Simulation summary

Crystal & Symmetry & Case & Functional & Remark & Maximum zone-center phonon frequency (no LO-TO splitting) [cm^-1] \\
\hline
CuSn$_{2}$ & I4/mcm, No. 140 & keeping the AgSn$_{2}$ lattice & HSE06 & without LO-TO splitting & 94 \\